{"formula": "HgCd3S3Te", "sg": "P3m1, trigonal", "xc": "PET-OMAD-S (machine-learned potential)", "lowest optical phonon at the zone centre (negative if imaginary) [cm⁻¹]": 23.12}
{"formula": "Ni5Mn", "sg": "Cmmm, orthorhombic", "xc": "MACE-MPA-0 (machine-learned potential)", "lowest optical phonon at the zone centre (negative if imaginary) [cm⁻¹]": 159.2}
{"formula": "AlScIrPt", "sg": "F-43m", "xc": "PBEsol", "lowest optical phonon at the zone centre (negative if imaginary) [cm⁻¹]": 106.2}
{"formula": "Cs2MgI2Cl2", "sg": "I4/mmm", "case": "-2.25% uniaxial strain along [100], other dimensions held", "xc": "r2SCAN", "lowest optical phonon at the zone centre (negative if imaginary) [cm⁻¹]": 36.84, "mean electronic relative permittivity": 3.032, "long-wavelength refractive index (mean over directions)": 1.741}
{"formula": "Y4AsBiSb2", "sg": "Cmmm, orthorhombic", "xc": "r2SCAN", "lowest optical phonon at the zone centre (negative if imaginary) [cm⁻¹]": 66.11}
{"formula": "CuAu-ordered InCuS2", "sg": "P-4m2, tetragonal", "case": "biaxially strained by +1% in the (001) plane, cell otherwise fixed", "xc": "r2SCAN", "lowest optical phonon at the zone centre (negative if imaginary) [cm⁻¹]": 67.38}
{"formula": "YNi2Si2", "sg": "I4/mmm", "case": "-2% biaxial strain in the (110) plane", "xc": "PET-OMAD-S (machine-learned potential)", "lowest optical phonon at the zone centre (negative if imaginary) [cm⁻¹]": 120.4}
{"formula": "GaSrH5", "sg": "P2_1, monoclinic", "case": "constrained to the BaGaH5 lattice", "xc": "r2SCAN", "lowest optical phonon at the zone centre (negative if imaginary) [cm⁻¹]": 39.74, "mean electronic relative permittivity": 3.519, "long-wavelength refractive index (mean over directions)": 1.876}
{"formula": "Ag2CaSrP2", "sg": "P-3m1, trigonal", "xc": "PBEsol", "lowest optical phonon at the zone centre (negative if imaginary) [cm⁻¹]": 69.60, "mean lattice thermal conductivity at 300 K [W/(m K)]": 3.062, "lattice thermal conductivity across the c axis at 300 K [W/(m K)]": 3.544, "lattice thermal conductivity along the c axis at 300 K [W/(m K)]": 2.100, "mean lattice thermal conductivity at 300 K with a single isotope of each element [W/(m K)]": 3.082}
{"formula": "PdIrLa2", "sg": "Amm2, orthorhombic", "xc": "PBEsol", "lowest optical phonon at the zone centre (negative if imaginary) [cm⁻¹]": 60.97, "electron-phonon coupling constant λ": 0.368, "electrons' mean free path at 300 K [nm]": 7.125}
{"formula": "Zr2Hf2O", "sg": "P4/mmm, tetragonal", "xc": "HSE06", "lowest optical phonon at the zone centre (negative if imaginary) [cm⁻¹]": 110.2}
{"formula": "δ-SnAu", "sg": "P6_3/mmc, hexagonal", "case": "biaxially strained by -1.2% in the (0001) plane", "xc": "PBEsol", "lowest optical phonon at the zone centre (negative if imaginary) [cm⁻¹]": 58.42}
{"formula": "Ni2Lu2Te", "sg": "P-6m2, hexagonal", "xc": "PET-OMat-S (machine-learned potential)", "lowest optical phonon at the zone centre (negative if imaginary) [cm⁻¹]": 69.11}
{"formula": "Ru2NbZr", "sg": "P4/mmm, tetragonal", "xc": "PBEsol", "lowest optical phonon at the zone centre (negative if imaginary) [cm⁻¹]": 120.6}
{"formula": "half-Heusler PtScSb", "xc": "PBEsol", "lowest optical phonon at the zone centre (negative if imaginary) [cm⁻¹]": 157.9, "mean lattice thermal conductivity at 300 K [W/(m K)]": 13.18, "mean lattice thermal conductivity at 300 K with a single isotope of each element [W/(m K)]": 13.27}
{"formula": "Sn2NaCsCl6", "sg": "R3, rhombohedral", "xc": "PET-MAD-S 1.6 (machine-learned potential)", "lowest optical phonon at the zone centre (negative if imaginary) [cm⁻¹]": 39.17}
{"formula": "Al2Sc2Y3N7", "sg": "I4/mmm, tetragonal", "xc": "SevenNet-l3i5 (machine-learned potential)", "lowest optical phonon at the zone centre (negative if imaginary) [cm⁻¹]": -304.9}
{"formula": "NiPd4", "sg": "I4/mmm, tetragonal", "case": "+2% [110] uniaxial strain, lateral dimensions fixed", "xc": "PBEsol", "lowest optical phonon at the zone centre (negative if imaginary) [cm⁻¹]": 87.27}
{"formula": "Mo2SSe2Te", "sg": "Pm", "case": "-2% biaxial strain in the (001) plane", "xc": "r2SCAN+D3(BJ)", "lowest optical phonon at the zone centre (negative if imaginary) [cm⁻¹]": 110.5}
{"formula": "SnSc4C2Se", "sg": "P-6m2, hexagonal", "xc": "MACE-MPA-0 (machine-learned potential)", "lowest optical phonon at the zone centre (negative if imaginary) [cm⁻¹]": 53.62}
{"formula": "Zr2BaNaO6", "sg": "P4/mmm, tetragonal", "xc": "HSE06", "lowest optical phonon at the zone centre (negative if imaginary) [cm⁻¹]": -50.35}
{"formula": "AgCu3Cl4", "sg": "I-42m, tetragonal", "case": "biaxially strained by +0.8% in the (001) plane", "xc": "HSE06", "lowest optical phonon at the zone centre (negative if imaginary) [cm⁻¹]": 36.08}
{"formula": "Li2S", "sg": "Pnma", "xc": "PBEsol", "lowest optical phonon at the zone centre (negative if imaginary) [cm⁻¹]": 89.69, "mean electronic relative permittivity": 4.573, "long-wavelength refractive index (mean over directions)": 2.138}
{"formula": "Mo3Nb2HfN6", "sg": "P312, trigonal", "xc": "MACE-MPA-0 (machine-learned potential)", "lowest optical phonon at the zone centre (negative if imaginary) [cm⁻¹]": 52.99}